DFT results

Task: estimate the r2SCAN+rVV10 result for Mg-doped wurtzite Al₀.₇₅Sc₀.₂₅N with 18.8% cation substitution and compensating N vacancies on 6.25% of N sites (stress-free, one quasi-random Al27Sc12Mg9N45 cell).
Answer: ρ 3.178 g/cm^3, effective polar phonon frequency for E ⊥ c 588 cm^-1 and c-axis effective polar phonon wavenumber 387 cm^-1